Within HSE06, the (010) Rh₃GeBi₂ surface (space group Cmc2₁, no. 36) (10.1 Å thick) (remark: doubtful: it includes the strain energy of another functional's geometry) is found to have a specific surface energy of 0.95 J/m^2.
Within rVV10, a neutral sulfur vacancy (V_S) (site 6 of 7) in Mo₄S₇Te (space group P3m1, no. 156) (pure-element reservoirs, 36-atom supercell) is found to have an E_form of 3.14 eV.